DFT results

Sc₅SeS₄ (R3̄m), substitutional Te on the Se site, 1 of 4 replaced
functional: PBEsol
substitution energy: 1.27 eV

double perovskite Ba₂LuIrO₆, substitutional Pt on the Ir site, 1 of 4 replaced
functional: r²SCAN
substitution energy: 0.64 eV

Cd₆SSe₃Te₂ (Pm), substitutional Sb on the Te site (site 1 of 2), 1 of 8 replaced
functional: r²SCAN
substitution energy: 1.72 eV

Na₂B₂Se₇ (P1̄), substitutional Sr on the Na site, 1 of 8 replaced
functional: HSE06
substitution energy: -0.94 eV